Calculated properties

BaYAgTe3 (space group Cmcm) by AMSET without the carriers' screening of phonons (r2SCAN's bands fitted to HSE06's, with spin-orbit coupling) -> electron mobility at 900 K (AMSET) 9 cm² V⁻¹ s⁻¹, AMSET-calculated power factor (PF) at 900 K, maximised over electron concentration 5.7 μW/(cm K²), AMSET thermopower at n = 10¹⁹ cm⁻³ and T = 900 K -388 μV K⁻¹, peak n-type ZT at 900 K with an assumed lattice thermal conductivity 0.39, second-best-axis μn at 900 K computed with AMSET 6 cm² V⁻¹ s⁻¹, Fröhlich scattering rate for electrons in the pristine material at 900 K 342.8 per ps